Calculated properties

1. isolated neutral Cr–Cs diatomic system, lowest electronic state found, classical scattering, repulsive part of the potential, vs. center-of-mass energy: scalar-relativistic r²SCAN (remark: not checked against measurements) transport cross section at 100 eV 4.66 Å², transport cross section at 300 eV 2.86 Å², transport cross section at 1000 eV 1.50 Å², transport cross section at 3000 eV 0.783 Å²
2. isolated neutral Ag–Pb diatomic system, lowest electronic state found, classical scattering, repulsive part of the potential, vs. center-of-mass energy: scalar-relativistic ωB97M-V (remark: not checked against measurements) transport cross section at 100 eV 5.83 Å², transport cross section at 300 eV 3.84 Å², transport cross section at 1000 eV 2.21 Å², transport cross section at 3000 eV 1.24 Å²
3. isolated neutral C–Ru diatomic system, lowest electronic state found, classical scattering, repulsive part of the potential, vs. center-of-mass energy: scalar-relativistic PBE0 (remark: not checked against measurements) transport cross section at 100 eV 2.29 Å², transport cross section at 300 eV 1.43 Å², transport cross section at 1000 eV 0.686 Å², transport cross section at 3000 eV 0.302 Å²
4. isolated neutral Rh–La diatomic system, lowest electronic state found, classical scattering, repulsive part of the potential, vs. center-of-mass energy: scalar-relativistic MP2 (remark: not checked against measurements; less sure, as one determinant describes the pair poorly; far from CCSD(T), as second order isn't enough) transport cross section at 100 eV 4.94 Å², transport cross section at 300 eV 3.40 Å², transport cross section at 1000 eV 1.99 Å²
5. an isolated pair of neutral C and Co atoms, lowest electronic state found, classical scattering by the repulsive part of the potential, by centre-of-mass energy: scalar-relativistic r²SCAN (remark: not checked against measurements) transport cross section at 100 eV 1.74 Å², transport cross section at 300 eV 1.05 Å², transport cross section at 1000 eV 0.497 Å², transport cross section at 3000 eV 0.204 Å²
6. isolated neutral P–Y diatomic system, lowest electronic state found, classical scattering, repulsive part of the potential, vs. center-of-mass energy: scalar-relativistic MP2 (remark: not checked against measurements; less sure, as one determinant describes the pair poorly) transport cross section at 100 eV 3.98 Å², transport cross section at 300 eV 2.35 Å², transport cross section at 1000 eV 1.11 Å², transport cross section at 3000 eV 0.528 Å²
7. isolated neutral Ta–Re diatomic system, lowest electronic state found, classical scattering, repulsive part of the potential, vs. center-of-mass energy: scalar-relativistic ωB97M-V (remark: not checked against measurements) transport cross section at 100 eV 4.94 Å², transport cross section at 300 eV 3.43 Å², transport cross section at 1000 eV 2.11 Å², transport cross section at 3000 eV 1.26 Å²
8. isolated neutral Mg–K diatomic system, lowest electronic state found, classical scattering, repulsive part of the potential, vs. center-of-mass energy: scalar-relativistic Hartree-Fock (remark: not checked against measurements) transport cross section at 100 eV 3.27 Å², transport cross section at 300 eV 1.62 Å², transport cross section at 1000 eV 0.720 Å², transport cross section at 3000 eV 0.298 Å²
9. isolated neutral Tc–Lu diatomic system, lowest electronic state found, classical scattering, repulsive part of the potential, vs. center-of-mass energy: scalar-relativistic LDA (remark: not checked against measurements) transport cross section at 100 eV 4.53 Å², transport cross section at 300 eV 3.09 Å², transport cross section at 1000 eV 1.85 Å², transport cross section at 3000 eV 1.05 Å²
10. isolated neutral S–Lu diatomic system, lowest electronic state found, classical scattering, repulsive part of the potential, vs. center-of-mass energy: scalar-relativistic Hartree-Fock (remark: not checked against measurements) transport cross section at 100 eV 4.11 Å², transport cross section at 300 eV 2.50 Å², transport cross section at 1000 eV 1.30 Å², transport cross section at 3000 eV 0.668 Å²
11. an isolated pair of neutral Kr and Te atoms, lowest electronic state found, classical scattering by the repulsive part of the potential, by centre-of-mass energy: scalar-relativistic LDA (remark: not checked against measurements) transport cross section at 100 eV 5.39 Å², transport cross section at 300 eV 3.32 Å², transport cross section at 1000 eV 1.82 Å², transport cross section at 3000 eV 0.951 Å²
12. isolated neutral Si–Hf diatomic system, lowest electronic state found, classical scattering, repulsive part of the potential, vs. center-of-mass energy: scalar-relativistic ωB97M-V (remark: not checked against measurements) transport cross section at 100 eV 3.94 Å², transport cross section at 300 eV 2.40 Å², transport cross section at 1000 eV 1.23 Å², transport cross section at 3000 eV 0.625 Å²